Simulation summary

Formula & System & Theory & Remark & Hf 4f7/2 binding energy (referenced to the vacuum level of the adsorbate-free surface, calibrated to one measured line) [eV] \\
\hline
hydroxylated monoclinic HfO2(-111) surface (2.3 terminal OH/nm², 2.3 bridging OH/nm²) & surface Hf atom (bonded to 6 O, and to O of the adsorbate; 1.8 Å below the adsorbate-free surface's top heavy atom) beside intact adsorbed iPrOH, 0.76 nm⁻² coverage & HSE06 ΔSCF on r2SCAN+rVV10 geometries & its lab check passed, but had no case like this; its calibration, in a metal, may not carry over; less sure for a transition metal in a compound & 21.48 \\